Computed values

Calculations on H2 adsorbed on a full inhibitor layer of aniline (bound by aniline + OH* → C6H6N* + H2O; 4.2 per nm²) on amorphous HfO2 film surface with an areal OH density of 6.7/nm² (lateral cell area: 1.19 nm²) with HSE06-D3(BJ)//r2SCAN+rVV10 (remark: r2SCAN+rVV10 missed its lab check on layers' densities and losses; one patch of a glass that a learned potential made) yield a molecular adsorption energy (negative if bound) of -0.08 eV.